Calculated properties

Compound & Symmetry & Case & Method & Remark & Result \\
\hline
Hf3Cu4Si4 & Immm, no. 71 & structure optimized with r2SCAN, axes chosen so that c > b > a & HSE06 + Boltzmann transport with a constant relaxation time & the same calculation in r2SCAN missed its lab check on Hall coefficients for a constant mean free path & ordinary low-field Hall coefficient R_H for B ∥ a at 295 K (negative for electrons) 0.210 ×10⁻¹⁰ m³/C; ordinary R_H at 295 K (H ∥ b, low-field limit, negative if electron-like) 3.37 ×10⁻¹⁰ m³/C; low-field ordinary Hall coefficient R_H at 295 K for B ∥ c 7.78 ×10⁻¹⁰ m³/C; ordinary ⟨R_H⟩ (295 K, B → 0, orientation average) 3.79 ×10⁻¹⁰ m³/C \\
LaNi & Cmcm, no. 63 & structure optimized with r2SCAN, axes chosen so that b > c > a & PBEsol + Boltzmann transport with a constant mean free path & not checked against measurements & three-axis-averaged transverse orbital Δρ/ρ(0) at Bℓ = 100 T nm (ℓ the mean free path) 1.4 %; three-axis-averaged transverse orbital Δρ/ρ(0) at Bℓ = 1000 T nm (ℓ the mean free path) 30 %; orbital contribution to the longitudinal magnetoresistance at Bλ = 100 T nm, averaged over x, y and z 0.89 %; orbital contribution to the longitudinal magnetoresistance at Bλ = 1000 T nm, averaged over x, y and z 19 % \\
amorphous InGaZnO_x (In/Ga/Zn molar ratio 1/1/4) & - & In atom (bonded to 5 O; 2.86 Å from the defect) at interstitial H (charge -1; as a hydroxyl; nearest metals Zn at 2.2 Å, Zn at 2.4 Å, Zn at 2.4 Å, Ga at 2.6 Å and In at 2.9 Å) & r2SCAN & not checked against measurements; a learned potential made the glass; it may ionize in a larger cell; metals trap two of the electrons, and in HSE06 such forms are almost never as stable as charge +1; without the cell's charged background, about 0.2 eV higher per unit of positive charge; with the core hole its sign may differ & In 1s BE shift (initial state only) vs. mean In BE of the defect-free film -0.44 eV; initial-state In 1s core-level binding energy shift relative to the same atom in the defect-free structure -0.03 eV \\
gas-phase dissociation GaMeCl2⁺ → GaMeCl⁺ + Cl & - & - & ωB97M-V//ωB97X-D3(BJ) & not checked against measurements & dissociation energy at 0 K 1.02 eV \\
an isolated pair of neutral F and Tl atoms & - & lowest electronic state found, relative to the separate atoms & scalar-relativistic PBE0 & not checked against measurements; lacks spin-orbit coupling, which matters here & energy relative to the separated atoms at R = 0.9 Å 136.5 eV; energy relative to the separated atoms at R = 1 Å 85.70 eV; energy relative to the separated atoms at R = 1.1 Å 53.15 eV; energy relative to the separated atoms at R = 1.2 Å 31.54 eV; energy relative to the separated atoms at R = 1.3 Å 17.39 eV; energy relative to the separated atoms at R = 1.4 Å 8.402 eV \\
bare monoclinic HfO2(-111) & - & reaction Hf(dmae)* + Hdmae(g) → Hf(dmae)2* + H* (on O) (dmae = 2-dimethylaminoethoxide) at a top Hf atom (originally bonded to 6 O), 1.31 nm² cell & ωB97M-V//r2SCAN+rVV10 & not checked against measurements; a state may be metastable; crowded by its periodic images & reaction energy ΔE for taking up the ligand -2.18 eV \\
the gas-phase dissociative electron attachment e⁻ + SiH3SiH → SiH⁻ + SiH3 & - & - & ωB97M-V//ωB97X-D3(BJ) & not checked against measurements & reaction threshold energy from thermochemistry at 0 K 1.55 eV \\
rutile TiO2 with 2 Ti replaced by Al and 1 oxygen vacancy in a supercell of 8 formula units & - & film orientation: (001), biaxial strain: -2%, space group: Cm, configuration: lowest in energy found & PBEsol & not checked against measurements & deformation energy vs. the unstressed lattice 23.4 meV per formula unit; mean biaxial stress (negative if compressive) -6.3 GPa \\
polar orthorhombic (Pca21) ZrO2 with Al on 6.25% of the cation sites and compensating vacancies on 1.56% of the O sites & - & (001) film at -3% biaxial strain, one quasi-random Zr30Al2O63 cell, uniform polarization reversal through the tetragonal structure & r2SCAN & not checked against measurements & switching barrier E_b 59.8 meV per formula unit; end-point energy difference of the switching path (final minus initial) at fixed dopant arrangement 42.9 meV per formula unit; ferroelectric polarization P_s along c, half of the total reversal 2P_s 52.0 μC/cm² \\
α-cristobalite SiO2(101) with 4.9 single silanols per nm² & - & reaction O-H* + Ir(MeCp)(chd) → O-Ir(chd)* + MeCpH (first ligand exchange; chd = 1,3-cyclohexadiene), 1.63 nm² cell & ωB97M-V//r2SCAN+rVV10 & r2SCAN+rVV10 missed its lab check on barriers & surface reaction barrier from the adsorbed reactant, E_act 1.80 eV; saddle-point energy relative to the separated reactants 0.83 eV; energy barrier of the reverse surface reaction, from adsorbed products 0.67 eV; energetic span of the reaction path, desorption included (largest rise from any state to a later one) 2.66 eV \\
diamond cubic Si & Fd-3m, no. 227 & Al–Co complex (Al(Si)–Co(i)), charge 0, spin 1, about C3v symmetry, nucleus: Al with 4 Si at 2.38 to 2.47 Å and 1 Co at 2.42 Å, part of the defect, 2.42 Å from the atom with the most spin & r2SCAN on HSE06 geometries & - & aluminum-27 nuclear quadrupole coupling eQV_zz/h -11.3 MHz; spin-up minus spin-down electron count in the atom's Voronoi cell 0.073 electrons \\
La on Zr's site in a stack of orthorhombic Hf0.5Zr0.5O2 between W(001) electrodes with 6.0 more O per nm² & - & distance 2.7 Å to the electrode's outermost atomic plane, interface 1, bonds to 7 O, 7.5×10¹³ cm⁻² & r2SCAN & one site in one model; includes a wider rearrangement of the stack; another form of the defect shifts it differently; only its sign was checked against measurements & shift in electron barrier height (positive if the EWF increases) -0.18 eV \\
Ir & Fm-3m, no. 225 & intrinsic stacking fault (ISF) on (111), 3% compressive strain normal to the plane, including the work done against the constant normal stress & r2SCAN & not checked against measurements & fault energy per unit area 436 mJ/m² \\
bare surface of amorphous Al2O3 & - & reaction HfCl4 → HfCl3* + Cl* (dissociative adsorption), cell area 1.11 nm² & r2SCAN+rVV10 & one patch of a glass that a learned potential made & d(Hf–O) of the new bond in the product 2.12 Å; d(Cl–Al) of the new bond in the product 2.22 Å \\
Pca2_1 ZrO2 (001) slab in vacuum (6 cation layers) & - & c is the polar axis, NH on O sites at 2 per 27 Å² on each surface, faces assigned from the as-cleaved polarization & HSE06 on r2SCAN+rVV10 geometries & not checked against measurements & relative energy of the parent bulk polymorph, referenced to bulk monoclinic P21/c 62.7 meV per cation \\
polar orthorhombic (Pca21) Hf0.5Zr0.5O2 with Ba on 3.12% of the cation sites and compensating vacancies on 1.56% of the O sites & - & (111) thin film under 0% biaxial strain, one quasirandom Zr16Hf15BaO63 supercell & r2SCAN+rVV10 & not checked against measurements & average clamped static dielectric constant 23.2; out-of-plane static relative permittivity of the film, strain-clamped 23.3; average high-frequency dielectric constant ε_∞ 4.88; static dielectric constant along the long a axis at fixed strain 20.5; ε_b at fixed strain (static) 24.3; ε_c at fixed strain (static, polar axis) 24.9 \\
the aqueous cleavage of the Hf-O bond of Hf(OH)3-OHf(OH)3 (a cluster model of HfO2) by HF2⁻ & - & no further explicit waters, etchant at 1 mol/L, a path on which the metal first binds the new group & ωB97M-V/SMD//B3LYP-D4 & this method missed its lab check; in ωB97M-V/SMD it lies below a neighboring minimum, so is no barrier from that side; includes the metal's uptake of water; the metal may hold too few waters; with so few waters the separated reactants lie too high, so the etchant seems too reactive; forms with a further bridge, which can be much lower, were left out & Gibbs free energy of the first transition state (Hf-F bond formation and H transfer) relative to the separated reactants at 25 °C 3.3 kJ/mol \\
Ni & Fm-3m, no. 225 & foreign Au atom on the (111) crystal face, Au adatom bound to the {100}-microfaceted (A) step of unreconstructed (557), terrace width 12.0 Å, Au spacing 7.3 Å along the step & PBEsol & - & Au site moment, m(Au) 0.0 μ_B \\
gaseous Sc(SH)2 & - & name: bis(sulfanyl)scandium & binary-encounter-Bethe (BEB) theory on Hartree-Fock orbitals with an ωB97M-V threshold & not checked against measurements; Hartree-Fock's electronic state may differ from DFT's & total electron-impact ionization cross section at 8 eV 0.0986 Å²; total electron-impact ionization cross section at 10 eV 0.349 Å²; total electron-impact ionization cross section at 12 eV 1.59 Å²; total electron-impact ionization cross section at 15 eV 3.73 Å²; total electron-impact ionization cross section at 20 eV 6.84 Å²; total electron-impact ionization cross section at 30 eV 10.2 Å² \\
Al(OEt)3 adsorbed on bare Cu(111) & - & 0.67 intact molecules per nm² & r2SCAN+rVV10 & this method missed its lab check; counts from the monomer, though the vapour can be largely dimers & energy of adsorption, negative when adsorption is favorable -2.10 eV \\
the aqueous equilibrium [MoO3(OH)]⁻ + C9H7NO ⇌ [MoO3(C9H6NO)(H2O)]⁻ & - & ligand, in any protonation state: 8-hydroxyquinolinate & PBE0-D3(BJ)/SMD//B3LYP-D4 with 12 explicit outer waters & not checked against measurements, and ωB97M-V/SMD's mean absolute error on binding constants is 1.8 log units & logarithmic equilibrium constant log K at 25 °C 3.2 \\
a-InZnO (In:Zn = 1:1) & - & O atom (bonded to 3 In; to 3 In and 1 Zn without the defect; 2.12 Å from the defect) at an O vacancy (charge +2; the missing O was bonded to 4 In; nearest metals In at 1.8 Å, In at 2.3 Å, In at 2.7 Å, In at 2.7 Å and In at 3.4 Å) & r2SCAN & not checked against measurements; a learned potential made the glass; the structure isn't a minimum in HSE06; includes a lasting rearrangement of the glass; without the cell's charged background, about 0.2 eV higher per unit of positive charge; with the core hole its sign may differ & O 1s BE shift (initial state only) vs. mean O BE of the defect-free film 0.17 eV; initial-state O 1s core-level binding energy shift relative to the same atom in the defect-free structure -0.27 eV \\
titanium–tungsten neutral-atom pair in isolation & - & lowest electronic state found, relative to the separated-atom limit & scalar-relativistic PBE0 & not checked against measurements; lacks spin-orbit coupling, which matters here & energy relative to the separated atoms at R = 1.6 Å 1.927 eV; energy relative to the separated atoms at R = 1.8 Å -1.445 eV; energy relative to the separated atoms at R = 2 Å -2.133 eV \\
manganese at the (10-12)[1-210] symmetric tilt grain boundary in hcp ruthenium & - & solute coverage of one atom per 0.69 nm² & RPBE & the same calculation in r2SCAN missed its lab check & ΔE_seg for the most stable segregation site, bulk Ru substitutional reference (negative = attractive) -0.41 eV \\